Computed values

According to r2SCAN, monoclinic ordered Ge0.875Sn0.125 [Cm] has a Sn-site bond length averaged over the 4 nearest neighbours of 2.605 Å.